Calculated properties

| formula | space group | system | theory | result |
|---|---|---|---|---|
| tantalum rhodium telluride (TaRhTe4) | Pmn2_1 | - | r²SCAN+rVV10 | formation energy per atom -0.47 eV/atom |
| sodium platinum carbide (Na2PtC2) | P-3m1 | - | r²SCAN, of the electrons alone, at long wavelengths | index of refraction 3.074; birefringence 2.351 |
| barium bismuth oxide (Ba3BiO) | Pm-3m | (100) slab | r²SCAN+rVV10 | specific surface energy 0.46 J m-2 |
| cadmium beryllium telluride (CdBeTe2) | I-42d | H interstitial defect | the study of a defect in HSE06 (on r²SCAN's structures) | donor ionisation energy EC − ED calculated with HSE06 1.61 eV; HSE06 defect acceptor level above the VBM 1.05 eV; distance of the deepest charge transition level from the closer band edge, calculated with HSE06 1.05 eV |